First-principles data

With r2SCAN, we obtain for Co₅LiS₈ [F4̄3m] a lightness (L*) of 67, an a* (CIELAB colour) of 0.00, a CIELAB b* (+ yellow, − blue) of -3 and a chroma in the CIE L*a*b* colour space of 3.
Calculations on Mo₂WBr₁₂ [P3̄1m] with r²SCAN+U+rVV10 yield an average electron effective mass of 1.50 m₀.